LC-ωPBE-D3(BJ)/SMD//B3LYP-D4 gives the aqueous oxidation of the Si-H bond of Si-H on the dimer of a nine-atom cage cut from Si(100) and capped with H (a cluster model of silicon) by peracetic acid with HF (3 extra waters included explicitly, relative to the preassociated etchant at 1 M, single-step oxidation path) (remark: this method missed its lab check) a ΔG_RC relative to isolated reactants (T = 25 °C) of 16.9 kJ/mol, a G(TS) − G(separated reactants) at 25 °C for the step that forms Si–O and H–O, breaks Si–H and O–O and transfers 4 H of 149.3 kJ/mol and a product-complex free energy at 25 °C, referenced to the free reactants of -392.6 kJ/mol. ωB97M-V/C-PCM//B3LYP-D4 gives the aqueous cleavage of the Hf-O bond of HfF3-OHf(OH)3 (a cluster model of HfO2) by H3PO4 (3 further explicit waters, etchant at 1 mol/L, a path on which the metal first binds the new group) (remark: this method missed its lab check; includes the metal's uptake of water; the metal may hold too few waters; forms with a further bridge, which can be much lower, were left out) a ΔG_RC relative to isolated reactants (T = 25 °C) of -136.8 kJ/mol, a relative Gibbs energy of intermediate 1 (bond intact, new group other than H2O on the metal center, 25 °C, separated reactants = 0) of -194.3 kJ/mol, a G_rel of the 2nd TS (H transfer, 25 °C, reference: reactants at infinite separation) of -170.4 kJ/mol, a Gibbs free energy of the second intermediate (bond intact, new non-water ligand on the metal) relative to the separated reactants at 25 °C of -194.2 kJ/mol, a G_rel of the 3rd TS (Hf-O bond-breaking step, T = 25 °C, zero at isolated reactants) of -132.2 kJ/mol and a product-complex free energy at 25 °C, referenced to the free reactants of -156.3 kJ/mol.